DFT results

Crystal; Symmetry; Functional; Remark; Result
Mg5PdGa; P4/mmm; GGA-PBEsol; without LO-TO splitting; ω_max(Γ) 291 1/cm
GaAl3N3Bi; P3m1; HISS+SOC; -; average DOS within approximately ±0.2 eV of the Fermi level 0.087 states/eV per atom
MgGeTe2; R-3m; r2SCAN meta-GGA; -; directionally averaged hole effective mass (harmonic mean) 0.873 m_0
Ge7C; Cm; SevenNet-0 (machine-learned potential); doubtful: it relaxed to a cell whose proportions differ from the given one's by over 8%; atomic volume 19.8 Å³ per atom